First-principles data

r2SCAN+rVV10 gives monoclinic Li2Pt3S4 (P21/c, monoclinic) a theoretical density of 8.40 g/cm^3, an energy relative to competing phases of 33 meV per atom and a cohesion energy of 4.58 eV atom⁻¹.

r2SCAN+rVV10 predicts that rhombohedral Hf3Zr3Te6S4 (R-3m, rhombohedral) (NM calculation) has a theoretical density of 6.92 g/cm^3, a cohesion energy of 5.38 eV atom⁻¹ and a Fermi-level density of states of 0.35 per eV per atom.